Simulation summary

Task: estimate the RPBE//rev-vdW-DF2 result for the reaction MoCp(CO)2(NO)* → Mo(cyclo[CCHCHCHCH])(CO)2(NO)* + H* on Mo(110) precovered with 1.1 (Cp) per nm² (A = 1.75 nm²) (remark: the barrier may be too high, as the path starts above the reactants' lowest state).
Answer: ETS relative to the gas-phase reactant -0.99 eV